DFT (PBEsol) run on TaNbWMo3 in P21/m finished: density of states N(E) averaged over approximately EF ± 0.4 eV = 0.518 states/eV per atom, Voigt–Reuss–Hill shear modulus = 112.0 GPa, VRH Young's modulus = 293.6 GPa, Poisson's ratio νH in the Hill approximation = 0.310, longitudinal wave velocity of the polycrystalline aggregate = 5.630 km s⁻¹, S-wave velocity of the polycrystalline material = 2.952 km s⁻¹
DFT (r2SCAN) run on beta-molybdenum digermanide in I4/mmm, tetragonal, Si atom occupying a Ge lattice site (Si_Ge), on 1 of 18 sublattice sites finished: density of states N(E) averaged over approximately EF ± 0.4 eV = 0.193 states/eV per atom
PBEsol+SOC run on MnCu3Te4 in P-43m finished: density of states N(E) averaged over approximately EF ± 0.4 eV = 0.549 states/eV per atom, maximum site-projected spin moment = 2.918 μB, magnitude of the largest atomic orbital magnetic moment = 0.090 μB
hybrid DFT (HSE06) run on SrZr2Pt2 in I4/mmm, neutral Sr vacancy, 25-atom cell finished: density of states N(E) averaged over approximately EF ± 0.4 eV = 0.481 states/eV per atom
OFR2 run on intermetallic LaGaAl3 in I4mm, tetragonal, neutral Al-site vacancy (V_Al) (5-fold site), 45-site supercell finished: density of states N(E) averaged over approximately EF ± 0.4 eV = 0.452 states/eV per atom
DFT (PBEsol) run on BaCu3O4 in Cmmm finished: density of states N(E) averaged over approximately EF ± 0.4 eV = 0.330 states/eV per atom, spin polarization near the Fermi level = 4.92 %, maximum site-projected spin moment = 0.206 μB
DFT (PBEsol) run on yttrium hafnium nitride YHf2N3 in Immm, orthorhombic finished: density of states N(E) averaged over approximately EF ± 0.4 eV = 0.243 states/eV per atom
PBEsol+SOC run on intermetallic SrMg4Zn in Pmma, orthorhombic finished: density of states N(E) averaged over approximately EF ± 0.4 eV = 0.503 states/eV per atom
hybrid DFT (HSE06) run on intermetallic MgZr3Ti2 in P4/mmm, tetragonal, Ag atom occupying a Mg lattice site (Ag_Mg), on 1 of 4 sublattice sites finished: density of states N(E) averaged over approximately EF ± 0.4 eV = 0.845 states/eV per atom
r2SCAN+SOC run on intermetallic Hf6CoGa2 in P-62m, hexagonal, Mo atom occupying a Hf lattice site (Mo_Hf) (13-fold site), dopant: Mo, 16.7% finished: density of states N(E) averaged over approximately EF ± 0.4 eV = 0.889 states/eV per atom
r2SCAN+rVV10 run on intermetallic Ca3Cu8Ga3 in P-1, triclinic, neutral Cu-site vacancy (V_Cu) (next to 3 Ca, 3 Cu and 4 Ga), 28-site supercell finished: density of states N(E) averaged over approximately EF ± 0.4 eV = 0.413 states/eV per atom
r2SCAN+SOC run on Ti2Mo2SeTe7 in P3m1, Bi substituting for Te (site 2 of 7), 1 in 21 finished: density of states N(E) averaged over approximately EF ± 0.4 eV = 0.381 states/eV per atom
r2SCAN+SOC run on intermetallic La4Rh3 in I-43d, cubic, neutral Rh-site vacancy (V_Rh), 28-site supercell (remark: doubtful: the average over energy may be far from the value at the Fermi level itself, and can even change the other way) finished: density of states N(E) averaged over approximately EF ± 0.4 eV = 0.610 states/eV per atom
hybrid DFT (HSE06) run on TiTa2Si3C6 in P3m1, trigonal, neutral Si-site vacancy (V_Si) (site 1 of 3), 36-site supercell finished: density of states N(E) averaged over approximately EF ± 0.4 eV = 0.317 states/eV per atom
DFT (r2SCAN) run on HfSc3C2S2 in P3m1, trigonal, P atom occupying a S lattice site (P_S) (next to 3 Hf and 3 Sc), on 1 of 8 sublattice sites finished: density of states N(E) averaged over approximately EF ± 0.4 eV = 0.214 states/eV per atom
DFT (r2SCAN) run on intermetallic Hf4RhAu in P4/mmm, tetragonal, Ti atom occupying a Hf lattice site (Ti_Hf) (13-fold site), on 1 of 16 sublattice sites finished: density of states N(E) averaged over approximately EF ± 0.4 eV = 0.544 states/eV per atom
DFT (PBEsol) run on intermetallic Na2LiAu3 in P6_3/mmc, hexagonal, K atom occupying a Na lattice site (K_Na), on 1 of 12 sublattice sites finished: density of states N(E) averaged over approximately EF ± 0.4 eV = 0.252 states/eV per atom
r2SCAN+SOC run on intermetallic Ca3Ga5 in P2_1/m, monoclinic, Zn atom occupying a Ga lattice site (Zn_Ga) (site 1 of 3), on 1 of 20 sublattice sites finished: density of states N(E) averaged over approximately EF ± 0.4 eV = 0.283 states/eV per atom
DFT (r2SCAN) run on D019 Co3W, Pt atom occupying a Co lattice site (Pt_Co), on 1 of 18 sublattice sites finished: density of states N(E) averaged over approximately EF ± 0.4 eV = 0.613 states/eV per atom, spin polarization near the Fermi level = 2.62 %, total magnetization of the cell = 9.757 μB, maximum site-projected spin moment = 0.817 μB
r2SCAN+SOC run on scandium platinum germanide ScPtGe in Pnma, orthorhombic finished: density of states N(E) averaged over approximately EF ± 0.4 eV = 0.369 states/eV per atom
DFT (r2SCAN) run on intermetallic Ir3Co4 in R3m, rhombohedral, Ru atom occupying a Co lattice site (Ru_Co) (site 3 of 4), dopant: Ru, 25% finished: density of states N(E) averaged over approximately EF ± 0.4 eV = 1.044 states/eV per atom, spin polarization near the Fermi level = -26.41 %, total magnetization of the cell = 6.005 μB, maximum site-projected spin moment = 1.944 μB
DFT (PBEsol) run on CaAg in Pm-3m finished: density of states N(E) averaged over approximately EF ± 0.4 eV = 0.667 states/eV per atom
mTASK run on Ti8C5 in R-3m finished: density of states N(E) averaged over approximately EF ± 0.4 eV = 0.422 states/eV per atom
HISS run on Ca2HfZrSb4 in P2/m finished: density of states N(E) averaged over approximately EF ± 0.4 eV = 0.134 states/eV per atom